Simulation summary

Sc2ZrN [Immm] by DFT-r2SCAN => lattice constant a 3.283 Å, lattice constant b 4.475 Å, lattice constant c 9.997 Å, density 4.412 g/cm³, mean distance to the nearest neighbour 2.237 Å
Cu2LuLaO2Se2 [P4mm], -2% (100) biaxial strain by DFT-PBEsol (remark: doubtful) => mean electronic relative permittivity 8.667, long-wavelength refractive index (mean over directions) 2.944
Au3Ag [Pmm2] by r2SCAN+SOC => density of states within about 0.2 eV of the Fermi level 0.325 states/eV per atom, mean Fermi velocity 10.31 10⁵ m/s
RhNiMg4 [Cmmm], -3% (010) biaxial strain by PET-OMat-S (machine-learned potential) => volume 16.3 Å³ per atom
KMg4Sb3 [P4/mmm] by MACE-MPA-0 (machine-learned potential) => elastic constant C11 46.47 GPa, elastic constant C12 15.10 GPa, elastic constant C13 11.06 GPa, elastic constant C33 28.81 GPa, elastic constant C44 -0.70 GPa
SiGe7 [P-4m2], -1% [110] uniaxial strain by Tersoff (force field) => lowest optical phonon at the zone centre (negative if imaginary) 100.2 cm⁻¹
SnMgPb2Se4 [P2/m], +0.75% [010] uniaxial strain by DFT-HSE06 => calculated smallest direct gap 0.233 eV
CoB [P63/mmc], on the lattice of IrB by DFT (LDA) (remark: doubtful) => net moment 0.00 μB per atom